{"compound": "WMoTe4", "space_group": "Cm", "method": "r2SCAN+rVV10", "hole mass (harmonic mean over directions) [m_e]": 1.359}
{"compound": "tetragonal BaCa₃Zr₄O₁₂", "space_group": "P4̄2m, #111", "method": "r²SCAN", "remark": "doubtful", "hole mass (harmonic mean over directions) [m_e]": 1.112}
{"compound": "WMoO6", "space_group": "Pmn21", "method": "GGA-PBE", "hole mass (harmonic mean over directions) [m_e]": 1.795}
{"compound": "orthorhombic BaSr₄O₅", "space_group": "Immm, #71", "method": "GGA-PBEsol", "remark": "doubtful", "hole mass (harmonic mean over directions) [m_e]": 0.879}
{"compound": "rhombohedral Na₂TaNbO₆", "space_group": "R3, #146", "method": "GGA-PBEsol", "remark": "doubtful", "hole mass (harmonic mean over directions) [m_e]": 4.644}
{"compound": "orthorhombic B₃PN₂", "space_group": "Cmc2₁, #36", "method": "GGA-PBEsol", "hole mass (harmonic mean over directions) [m_e]": 0.714}
{"compound": "monoclinic SnPtS₄", "space_group": "C2/m, #12", "system": "two-dimensional crystal, 2-layer-thick film", "method": "vdW-DF", "hole mass (harmonic mean over directions) [m_e]": 0.526}
{"compound": "rhombohedral ScInO₃", "space_group": "R3̄, #148", "method": "r²SCAN", "hole mass (harmonic mean over directions) [m_e]": 1.825}
{"compound": "Y2ScAl2In3N8", "space_group": "Cmm2", "method": "GGA-PBE", "remark": "doubtful: the gap is so narrow that the bands may be inverted", "hole mass (harmonic mean over directions) [m_e]": 0.227}
{"compound": "tetragonal CaMgNi₄O₈", "space_group": "I4̄, #82", "method": "mBJ", "hole mass (harmonic mean over directions) [m_e]": 2.096, "largest spin moment on one atom [μB]": 1.072}
{"compound": "rhombohedral Al₂InGaO₆", "space_group": "R3, #146", "method": "DFT-LDA", "remark": "doubtful", "hole mass (harmonic mean over directions) [m_e]": 1.694}
{"compound": "SnSi5N8", "space_group": "Pm", "method": "r²SCAN", "hole mass (harmonic mean over directions) [m_e]": 1.219}
{"compound": "monoclinic W₂MoS₃Se₃", "space_group": "Cm, #8", "system": "two-dimensional crystal, 1-layer-thick film", "method": "PBE+D3(BJ)", "hole mass (harmonic mean over directions) [m_e]": 0.516}
{"compound": "triclinic Na₄SeO₅", "space_group": "P1̄, #2", "method": "GGA-PBE", "remark": "doubtful", "hole mass (harmonic mean over directions) [m_e]": 8.961}
{"compound": "triclinic SnSiGeO₆", "space_group": "P1, #1", "method": "GGA-PBEsol", "remark": "doubtful", "hole mass (harmonic mean over directions) [m_e]": 3.875}
{"compound": "orthorhombic Al₅P₃As₂", "space_group": "Imm2, #44", "method": "rSCAN", "hole mass (harmonic mean over directions) [m_e]": 0.324}
{"compound": "monoclinic CdSnSi₂O₇", "space_group": "C2, #5", "method": "GGA-PBE", "hole mass (harmonic mean over directions) [m_e]": 1.931}
{"compound": "rhombohedral Ga₂AlInO₆", "space_group": "R3, #146", "method": "r²SCAN", "hole mass (harmonic mean over directions) [m_e]": 1.640, "energy of mixing from GaAlO3 and GaInO3 in the R32 structure [meV/atom]": 5.113}
{"compound": "monoclinic MgCdI₄", "space_group": "C2/m, #12", "method": "DFT-LDA", "remark": "doubtful", "hole mass (harmonic mean over directions) [m_e]": 0.781}
{"compound": "monoclinic Ge₃Sn₂SiN₈", "space_group": "Pm, #6", "method": "GGA-PBEsol", "remark": "doubtful", "hole mass (harmonic mean over directions) [m_e]": 3.733}
{"compound": "InAl3P4", "space_group": "Cm", "method": "WC", "hole mass (harmonic mean over directions) [m_e]": 0.368}
{"compound": "rhombohedral ScGeSbTe₄", "space_group": "R3m, #160", "method": "rev-vdW-DF2", "remark": "doubtful: the gap is so narrow that the bands may be inverted", "hole mass (harmonic mean over directions) [m_e]": 0.191}
{"compound": "trigonal YScInN₃", "space_group": "P3m1, #156", "method": "GGA-PBE", "remark": "doubtful", "hole mass (harmonic mean over directions) [m_e]": 0.547}
{"compound": "perovskite potassium zinc fluoride", "space_group": "Pm3̄m, #221", "method": "GGA-PBEsol", "remark": "doubtful", "hole mass (harmonic mean over directions) [m_e]": 1.093}